Simulation summary

| Formula | Space group | Theory | Bulk modulus [GPa] |
|---|---|---|---|
| NaLiCdTe2 | Cmc21 | r2SCAN+rVV10 | 26 |
| Zr4TiC2N3 | C2/m | r2SCAN | 251 |
| Ti2TaO3 | P-62m | r2SCAN | 226 |
| Sr2Dy2Cu4Mg2S9 | C2/m | r2SCAN | 64 |
| Mn3N4 | Pnma | r2SCAN | 196 |
| RuIr2Zn9 | I4/mmm | r2SCAN | 164 |
| Ta2WRe4Al | I4/mmm | r2SCAN | 296 |
| TiTcSi | Pnma | r2SCAN | 204 |